Computed values

formula; space group; case; functional; remark; result
As substituting for Si at the coincidence interface of tetragonal WSi2(110) with Si-terminated 3C-SiC(111); -; one solute atom per 0.71 nm², matched at 4:9 surface cells, rotated by 0.2°, SiC strained by -1.7% and -2.5%; DFT-PBEsol; "the same calculation in r2SCAN missed its lab check; an idealized interface, with no sites tried inside the SiC"; Rice-Wang change in the work of separation per solute atom (negative if embrittling) (solute on the WSi2 fracture surface) 0.25 eV
amorphous InGaZnO4 of low density (5.53 g/cm³); -; "In atom (bonded to 4 O and 1 H; to 6 O without the defect; 1.82 Å from the defect) at an O vacancy holding one H (charge +1; as H on metal; the missing O was bonded to 3 In and 1 Zn; nearest metals In at 1.8 Å, In at 2.5 Å, In at 2.8 Å, In at 2.9 Å and Zn at 3.0 Å)"; LAK on r2SCAN geometries; "such values missed their lab check, which had only other elements; a learned potential made the glass"; quadrupole coupling C_Q of ¹¹⁵In 204 MHz
ferroelectric LiNbO3; -; molybdenum substitutional on lithium; DFT-HSE06; "an unsure finite-size correction; a charge may not be stable"; emission width at 300 K (hole capture at charge +4) 0.79 eV
bare Co(0001); -; "Hf atom (in Cl3Hf; bonded to 3 Cl, and to 2 Co of the surface) of the adsorbed product of the step HfCl4 → HfCl3* + Cl*, coverage 1.19 per nm²"; RPBE ΔSCF on r2SCAN+rVV10 geometries; "not checked against measurements; the product may have lower forms; less sure for a transition metal in a compound"; core-level Hf 4f7/2 binding-energy shift (relative to Hf bonded to 4 Cl in gaseous HfCl4, after adding the adsorbate-free surface's work function) -3.50 eV
gas-phase dissociation Zr(vinyl)Cl3 → ZrCl3 + C2H3; -; -; r2SCAN-D4//ωB97X-D3(BJ); not checked against measurements; bond dissociation energy at 0 K 3.22 eV
gas-phase electron-impact dissociative ionization MnH(CO) + e⁻ → CO⁺ + MnH + 2e⁻; -; -; PBE0-D3(BJ)//ωB97X-D3(BJ); "not checked against measurements; a ground state's spin is unsure"; thermochemical threshold energy at 0 K 14.85 eV
a free-standing (011) film of 8 cation layers cut from polar orthorhombic (Pca21) ZrO2; -; polar axis c, with 2 × (F⁻ added on the positive face and O replaced by F on the negative face) per 38 Å² cell; r2SCAN+rVV10; "not checked against measurements; it may have no barrier to the lower form; only metastable"; "mean bond length in cation layer 1 (counted from the polarization's positive face) 2.085 Å; mean bond length in cation layer 2 (counted from the polarization's positive face) 2.144 Å; mean bond length in cation layer 3 (counted from the polarization's positive face) 2.146 Å; mean bond length in cation layer 4 (counted from the polarization's positive face) 2.159 Å; mean bond length in cation layer 5 (counted from the polarization's positive face) 2.161 Å; mean bond length in cation layer 6 (counted from the polarization's positive face) 2.151 Å"
multilayer WS2 (N = 4) with an AbA–CaC–AcA–CbC stacking arrangement; -; stacking listed bottom to top, anions in uppercase; HSE06 on r2SCAN+rVV10 geometries; not checked against measurements; "valence band maximum relative to the vacuum above (at Γ) -5.596 eV; share of the valence band maximum on layer 1 from the bottom 12 %; share of the valence band maximum on layer 2 from the bottom 38 %; share of the valence band maximum on layer 3 from the bottom 38 %; share of the valence band maximum on layer 4 from the bottom 12 %; conduction band minimum relative to the vacuum above (at K) -3.851 eV"
CO adsorbate layer on the mixed Si–Ti termination of C54 TiSi2(131) (axis convention a < b < c); -; cell cross-section 1.11 nm^2; RPBE//rev-vdW-DF2; "not checked against measurements; the surface itself rearranges; a forced packing, past saturation"; mean adsorption energy per adsorbate (negative if bound) (14.5 per nm²) -0.10 eV
gaseous WF3(NH2)⁺; -; doublet, cation of: amidotrifluorotungsten; ωB97X-D3(BJ); -; "shortest W-F distance (center to ligand) 1.811 Å; longest W-F distance (center to ligand) 1.817 Å; W-N distance 1.857 Å; smallest F-W-F angle 110 degrees; largest F-W-F angle 124 degrees; smallest F-W-N angle 101 degrees"
gaseous RuCp(CO); -; name: carbonyl(cyclopentadienyl)ruthenium; B2GP-PLYP-D3(BJ)//ωB97X-D3(BJ); not checked against measurements; "vertical ionization energy 6.52 eV; adiabatic ionization energy 6.37 eV; vertical electron affinity 1.10 eV; adiabatic electron affinity 1.39 eV"
polar orthorhombic (Pca21) HfO2 with Al on 6.25% of the cation sites, Ce on 3.12% of the cation sites and compensating vacancies on 1.56% of the O sites; -; stress-free, one quasi-random Hf29Al2CeO63 cell; r2SCAN+rVV10; -; "volume per cation site 32.98 Å³; mean polar displacement of the anions from their fluorite sites 0.249 Å"
second transition state in the aqueous cleavage of the Si-N bond of SiF3-NHSiH3 (a cluster model of silicon nitride) by HF with H3PO4; -; "3 further explicit waters, etchant at 1 mol/L, its parts already together, associative path; at this point: H transfer"; B3LYP-D4/C-PCM; -; "Si-N distance (bond to the leaving group) 1.781 Å; magnitude of the imaginary frequency 916 cm-1"
O_i in an amorphous-SiO2 stack bounded by Ru(0001) electrodes, with 1.1 more O atoms per nm²; -; interface 1, 1.2 Å from the electrode's surface plane, 10.5×10¹³ /cm²; DFT-HSE06; "one site in one model; run without spin"; "number of Bader electrons that the electrode gains from the defect -0.92; Bader charge of the O atom -0.94 e"
c-In2O3; -; yttrium substitutional on indium, charge +1, spin 1/2, on the In site with 6 O at a mean 2.19 Å, about C2 symmetry, nucleus: In with 5 O at 2.10 to 2.20 Å, 2.53 Å from the atom with the most spin, mean of 2 alike; DD-PBE0 on HSE06 geometries; the isotropic part lacks core polarization; "isotropic ¹¹⁵In hyperfine coupling a -137 MHz; axial ¹¹⁵In hyperfine coupling b (A∥ = a + 2b) 1.12 MHz"
the third transition state in the aqueous cleavage of the Si-N bond of Si(NHSiH3)(OSiH3)(OH)-NHSiH3 (a cluster model of silicon oxynitride) by HF2⁻; -; "3 further explicit waters, etchant at 1 mol/L, associative path; at this point: Si-N breaks"; ωB97M-V/SMD//B3LYP-D4; -; "Si-N Wiberg bond order (bond to the leaving group) 0.17; intrinsic atomic orbital charge on the central Si 1.88 e; intrinsic atomic orbital charge on the leaving N -0.99 e"
PdSi; Pnma; oxygen in an interstitial position; PBEsol + defect scattering theory; not checked against measurements; residual resistivity in the dilute limit (averaged over directions) 23.4 μΩ cm per at.%
Sn(NMe2)4 adsorbed on amorphous HfO2 with 6.7 OH per nm²; -; molecularly adsorbed at 0.84 per nm²; r2SCAN+rVV10; "one small patch, and a learned potential made the glass; at best metastable, as a reacted form is lower in r2SCAN+rVV10; a bond of the surface opens"; "shortest bond from adsorbate N to surface Hf 2.39 Å; shortest bond from adsorbate Sn to surface O 2.13 Å; shortest hydrogen bond (O-H···N, from the surface's H to the acceptor) 1.53 Å; largest change in Sn-N bond length on adsorption 0.165 Å; largest change in C-N bond length on adsorption 0.022 Å"
amorphous silicon oxycarbide with 9% C and no H (modelled as Si42C10O64); -; one HCl molecule; r2SCAN on r2SCAN+rVV10 geometries; "not checked against measurements; the glass is a bond-switching model; for the intact gas, which may also react with the glass"; solution energy at the lowest site (from the free gas, negative if bound, median over 5 cells) -0.23 eV
HCl adsorbed on Ir(111) precovered with 5.8 I per nm²; -; 1.03 nm² cell; r2SCAN+rVV10//rev-vdW-DF2; "the same calculation in rev-vdW-DF2 missed its lab check on clean surfaces; it binds differently on the clean surface"; change in adsorption energy from the clean surface (positive if weaker) -0.13 eV
amorphous gallium zinc oxide with an atomic Ga:Zn ratio of 5:1; -; "O atom (bonded to 2 Ga and 1 Zn; 3.07 Å from the defect) at an O vacancy (charge 0; the missing O was bonded to 3 Ga; nearest metals Ga at 1.5 Å, Ga at 1.9 Å, Ga at 2.5 Å, Ga at 3.1 Å and Ga at 3.5 Å)"; DFT-r2SCAN; "not checked against measurements; a learned potential made the glass; with the core hole its sign may differ"; "initial-state O 1s binding-energy shift (relative to its element's mean in the defect-free film) -0.06 eV; initial-state O 1s binding-energy shift (relative to the same atom without the defect) 0.14 eV"
splitting of a free CH3OO molecule into neutral OCH3 and O fragments; -; parent molecule: methylperoxyl radical; CCSD(T)//ωB97X-D3(BJ); not checked against measurements; bond dissociation energy at 0 K 2.53 eV
amorphous SiO2 with 4.1 OH per nm²; -; "reaction C4H12NSi* + H2 → C4H13NSi + H* at a full inhibitor layer of bis(dimethylamino)dimethylsilane (bound by SiMe2(NMe2)2 + H* → SiC4H12N* + C2H7N; 2.1 per nm²), 1.45 nm² cell, gas at 10 Pa"; transition-state theory on r2SCAN+rVV10; "this method missed its lab check on layers' densities and losses; one patch of a glass that a learned potential made; the loss may only thin the layer; the slab has a lower form"; "log10 of the net rate per site in s⁻¹, ignoring competing reactions (150 °C) -27.9; log10 of the net rate per site in s⁻¹, ignoring competing reactions (250 °C) -22.0; log10 of the net rate per site in s⁻¹, ignoring competing reactions (350 °C) -18.0; log10 of the net rate per site in s⁻¹, ignoring competing reactions (450 °C) -15.1"
amorphous In-Ga-Zn oxide (In:Ga:Zn = 1:3:2); -; "O atom (of a hydroxyl; neighbours Ga at 2.05 Å (which has 5 O), In at 2.28 Å (5 O), In at 2.34 Å (6 O); H at 0.991 Å; 0.99 Å from the defect) at interstitial H (charge +1; as a hydroxyl; nearest metals Ga at 2.4 Å, Zn at 2.6 Å, In at 2.6 Å, Ga at 2.7 Å and Zn at 2.9 Å)"; r2SCAN with half a core hole; "such values missed their lab check; a learned potential made the glass"; "shift of the onset of the O K-edge absorption (relative to the same atom without the defect) 1.62 eV; shift of the centroid of the O K-edge absorption (relative to the same atom without the defect) 1.10 eV"